At the r2SCAN level, an In atom (bonded to 6 O; 2.80 Å from the defect) at interstitial H (charge +1; as a hydroxyl; nearest metals Ga at 2.4 Å, Ga at 2.5 Å, In at 2.5 Å, Ga at 2.6 Å and In at 2.8 Å) in amorphous In-Ga oxide (In:Ga = 1:2) (remark: not checked against measurements; a learned potential made the glass; without the cell's charged background, about 0.2 eV higher per unit of positive charge; with the core hole its sign may differ) shows an initial-state chemical shift of the In 1s binding energy from its mean in the defect-free film of 0.48 eV and an initial-state indium 1s core-electron binding energy minus that of the same atom without the defect of 0.39 eV.

According to r2SCAN, an In atom (bonded to 5 O; 3.17 Å from the defect) at an O vacancy holding two H (charge 0; as two H on metals; the missing O was bonded to 1 In, 1 Ga and 1 Zn; nearest metals Ga at 1.8 Å, Zn at 1.9 Å, In at 2.2 Å, Ga at 3.2 Å and Ga at 3.5 Å) in amorphous oxide with a metal composition of In:Ga:Zn = 3:2:1 (remark: not checked against measurements; a learned potential made the glass; with the core hole its sign may differ) has an initial-state chemical shift of the In 1s binding energy from its mean in the defect-free film of 0.35 eV and an initial-state indium 1s core-electron binding energy minus that of the same atom without the defect of 0.11 eV.

According to r2SCAN, an In atom (bonded to 5 O; 3.29 Å from the defect) at interstitial H (charge +1; as a hydroxyl; nearest metals Zn at 2.2 Å, Zn at 2.4 Å, Zn at 2.4 Å, Zn at 2.5 Å and Zn at 3.2 Å) in amorphous In-Ga-Zn oxide (In:Ga:Zn = 2:1:3) (remark: not checked against measurements; a learned potential made the glass; includes a lasting rearrangement of the glass; without the cell's charged background, about 0.2 eV higher per unit of positive charge; with the core hole its sign may differ) has an initial-state chemical shift of the In 1s binding energy from its mean in the defect-free film of 0.07 eV and an initial-state indium 1s core-electron binding energy minus that of the same atom without the defect of -0.01 eV.

According to r2SCAN, an In atom (neighbours O at 2.09, 2.17, 2.17, 2.20 and 2.22 Å; nearest metal Zn at 2.93 Å) in a-In-Zn-O (cation ratio In:Zn = 1:2) (defect-free, melt-quenched sample 7) (remark: not checked against measurements; a learned potential made the glass) has an initial-state chemical shift of the In 1s binding energy from its mean in the defect-free film of 0.41 eV.

At the r2SCAN level, an In atom (bonded to 6 O; 3.67 Å from the defect) at an O vacancy holding one H (charge +1; as H on metal; the missing O was bonded to 2 Ga and 1 Zn; nearest metals Ga at 1.8 Å, Ga at 1.9 Å, Zn at 2.2 Å, Ga at 2.9 Å and Zn at 3.4 Å) in amorphous oxide with a metal composition of In:Ga:Zn = 1:3:2 (remark: not checked against measurements; a learned potential made the glass; without the cell's charged background, about 0.2 eV higher per unit of positive charge; with the core hole its sign may differ) shows an initial-state chemical shift of the In 1s binding energy from its mean in the defect-free film of -0.02 eV and an initial-state indium 1s core-electron binding energy minus that of the same atom without the defect of 0.05 eV.

At the r2SCAN level, an In atom (bonded to 5 O; 2.97 Å from the defect) at interstitial H (charge -1; as a hydroxyl; nearest metals In at 2.7 Å, In at 2.8 Å, In at 2.8 Å, In at 3.0 Å and In at 3.0 Å) in amorphous oxide with a metal composition of In:Ga:Zn = 10:1:1 (remark: not checked against measurements; a learned potential made the glass; metals trap two of the electrons, and in HSE06 such forms are almost never as stable as charge +1; includes a lasting rearrangement of the glass; without the cell's charged background, about 0.2 eV higher per unit of positive charge; with the core hole its sign may differ) shows an initial-state chemical shift of the In 1s binding energy from its mean in the defect-free film of 0.37 eV and an initial-state indium 1s core-electron binding energy minus that of the same atom without the defect of 0.16 eV.

According to r2SCAN, an In atom (bonded to 5 O; 3.93 Å from the defect) at interstitial H (charge -1; as H on metal; nearest metals Zn at 1.7 Å, In at 1.9 Å, Zn at 2.9 Å, Zn at 3.3 Å and Zn at 3.4 Å) in a-In-Zn-O (cation ratio In:Zn = 1:1) (remark: not checked against measurements; a learned potential made the glass; usually not the lowest form at this charge; includes a lasting rearrangement of the glass; without the cell's charged background, about 0.2 eV higher per unit of positive charge; with the core hole its sign may differ) has an initial-state chemical shift of the In 1s binding energy from its mean in the defect-free film of 0.32 eV and an initial-state indium 1s core-electron binding energy minus that of the same atom without the defect of 0.19 eV.

At the r2SCAN level, an In atom (bonded to 6 O; 3.56 Å from the defect) at an O vacancy holding two H (charge 0; as two H on metals; the missing O was bonded to 2 In and 2 Ga; nearest metals In at 1.9 Å, Ga at 2.1 Å, In at 2.1 Å, Ga at 2.9 Å and Ga at 3.4 Å) in a-In-Ga-O (cation ratio In:Ga = 2:1) (remark: not checked against measurements; a learned potential made the glass; includes a lasting rearrangement of the glass; with the core hole its sign may differ) shows an initial-state chemical shift of the In 1s binding energy from its mean in the defect-free film of -0.70 eV and an initial-state indium 1s core-electron binding energy minus that of the same atom without the defect of -0.19 eV.

According to r2SCAN, an In atom (bonded to 6 O; 2.71 Å from the defect) at interstitial H (charge +1; as a hydroxyl; nearest metals In at 2.7 Å, In at 2.8 Å, In at 3.0 Å, Ga at 3.2 Å and Ga at 3.3 Å) in low-density a-InGaZnO4 (ρ = 5.53 g/cm³) (remark: not checked against measurements; a learned potential made the glass; includes a lasting rearrangement of the glass; without the cell's charged background, about 0.2 eV higher per unit of positive charge; with the core hole its sign may differ) has an initial-state chemical shift of the In 1s binding energy from its mean in the defect-free film of -0.09 eV and an initial-state indium 1s core-electron binding energy minus that of the same atom without the defect of -0.04 eV.

At the r2SCAN level, an In atom (bonded to 5 O; to 6 O without the defect; 3.91 Å from the defect) at an O vacancy (charge +2; the missing O was bonded to 3 In and 1 Zn; nearest metals Zn at 2.1 Å, In at 2.5 Å, In at 2.6 Å, In at 2.8 Å and Zn at 3.1 Å) in amorphous In-Ga-Zn oxide (In:Ga:Zn = 5:1:3) (remark: not checked against measurements; a learned potential made the glass; includes a lasting rearrangement of the glass; without the cell's charged background, about 0.2 eV higher per unit of positive charge; with the core hole its sign may differ) shows an initial-state chemical shift of the In 1s binding energy from its mean in the defect-free film of -0.12 eV and an initial-state indium 1s core-electron binding energy minus that of the same atom without the defect of -0.10 eV.

At the r2SCAN level, an In atom (bonded to 5 O; to 6 O without the defect; 2.45 Å from the defect) at an O vacancy (charge +2; the missing O was bonded to 2 In and 1 Zn; nearest metals Zn at 2.3 Å, In at 2.3 Å, In at 2.5 Å, Zn at 3.0 Å and Zn at 3.1 Å) in a-In-Zn-O (cation ratio In:Zn = 5:1) (remark: not checked against measurements; a learned potential made the glass; without the cell's charged background, about 0.2 eV higher per unit of positive charge; with the core hole its sign may differ) shows an initial-state chemical shift of the In 1s binding energy from its mean in the defect-free film of -0.13 eV and an initial-state indium 1s core-electron binding energy minus that of the same atom without the defect of 0.56 eV.

According to r2SCAN, an In atom (bonded to 5 O and 1 H; to 6 O without the defect; 2.08 Å from the defect) at an O vacancy with one H 3.3 Å away (charge -1; as H on metal; the missing O was bonded to 3 In and 1 Zn; the metals nearest to the vacant site are In at 1.7 Å, In at 2.1 Å, In at 2.5 Å, In at 2.7 Å and Zn at 3.7 Å) in amorphous In-Ga-Zn oxide (In:Ga:Zn = 3:1:2) (remark: not checked against measurements; a learned potential made the glass; it may ionize in a larger cell; metals trap two of the electrons, and in HSE06 such forms are almost never as stable as charge +1; without the cell's charged background, about 0.2 eV higher per unit of positive charge; with the core hole its sign may differ) has an initial-state chemical shift of the In 1s binding energy from its mean in the defect-free film of -0.13 eV and an initial-state indium 1s core-electron binding energy minus that of the same atom without the defect of 0.25 eV.

At the r2SCAN level, an In atom (bonded to 5 O; 3.48 Å from the defect) at an O vacancy (charge +2; the missing O was bonded to 3 Ga; nearest metals Ga at 2.2 Å, Ga at 2.6 Å, Ga at 2.9 Å, Ga at 3.1 Å and Ga at 3.1 Å) in a-In-Ga-O (cation ratio In:Ga = 1:5) (remark: not checked against measurements; a learned potential made the glass; without the cell's charged background, about 0.2 eV higher per unit of positive charge; with the core hole its sign may differ) shows an initial-state chemical shift of the In 1s binding energy from its mean in the defect-free film of 0.46 eV and an initial-state indium 1s core-electron binding energy minus that of the same atom without the defect of -0.05 eV.

According to r2SCAN, an In atom (bonded to 6 O; 3.32 Å from the defect) at an O vacancy with one H 4.1 Å away (charge -1; as H on metal; the missing O was bonded to 3 In and 1 Ga; the metals nearest to the vacant site are In at 1.6 Å, In at 1.7 Å, In at 2.5 Å, In at 3.3 Å and In at 3.4 Å) in amorphous In-Ga-Zn oxide (In:Ga:Zn = 4:1:1) (remark: not checked against measurements; a learned potential made the glass; it may ionize in a larger cell; metals trap two of the electrons, and in HSE06 such forms are almost never as stable as charge +1; without the cell's charged background, about 0.2 eV higher per unit of positive charge; with the core hole its sign may differ) has an initial-state chemical shift of the In 1s binding energy from its mean in the defect-free film of 0.03 eV and an initial-state indium 1s core-electron binding energy minus that of the same atom without the defect of -0.09 eV.

At the r2SCAN level, an In atom (bonded to 6 O; 2.69 Å from the defect) at interstitial H (charge -1; as a hydroxyl; nearest metals In at 2.4 Å, In at 2.7 Å, In at 2.7 Å, In at 2.8 Å and Zn at 2.8 Å) in a-In-Zn-O (cation ratio In:Zn = 2:1) (remark: not checked against measurements; a learned potential made the glass; the structure isn't a minimum in HSE06; it may ionize in a larger cell; metals trap two of the electrons, and in HSE06 such forms are almost never as stable as charge +1; without the cell's charged background, about 0.2 eV higher per unit of positive charge; with the core hole its sign may differ) shows an initial-state chemical shift of the In 1s binding energy from its mean in the defect-free film of 0.31 eV and an initial-state indium 1s core-electron binding energy minus that of the same atom without the defect of 0.11 eV.

At the r2SCAN level, an In atom (bonded to 6 O; 2.22 Å from the defect) at an O vacancy holding one H (charge +1; as H on metal; the missing O was bonded to 3 In and 1 Zn; nearest metals In at 1.8 Å, Zn at 2.0 Å, In at 2.2 Å, Ga at 3.5 Å and Zn at 3.7 Å) in amorphous oxide with a metal composition of In:Ga:Zn = 2:1:2 (remark: not checked against measurements; a learned potential made the glass; includes a lasting rearrangement of the glass; without the cell's charged background, about 0.2 eV higher per unit of positive charge; with the core hole its sign may differ) shows an initial-state chemical shift of the In 1s binding energy from its mean in the defect-free film of 0.16 eV and an initial-state indium 1s core-electron binding energy minus that of the same atom without the defect of 0.47 eV.